Computed values

formula & space group & case & functional & remark & volume [Å³/atom] \\
\hline
W3GaC2 & P63/mmc & - & OFR2 & - & 12.3 \\
TaV$_{2}$Si$_{6}$ & C222 & 2.5 GPa & MACE-MPA-0 (machine-learned potential) & - & 13.2 \\
Ba$_{4}$Sn$_{3}$Ge$_{9}$ & Cm & uniaxial strain ε = -0.8% along [001] & PET-OMat-S (machine-learned potential) & - & 27.1 \\
Ba2AuN & Cmcm & - & MACE-MPA-0 (machine-learned potential) & - & 28.6 \\
NpH$_{2}$ (neptunium dihydride) & Fm-3m & +2.4% (001) biaxial strain & MACE-MPA-0 (machine-learned potential) & not the ground state & 12.2 \\
Ba3Ti2O7 & Imm2 & - & DFT-PBEsol & - & 14.0 \\
Sn$_{3}$ZnTe$_{4}$ & R-3m & - & PET-MAD-S 1.6 (machine-learned potential) & - & 30.0 \\
TaMnCo$_{2}$ & P4/mmm & ↑↑↓ spin order & DFT (LDA) & - & 11.5 \\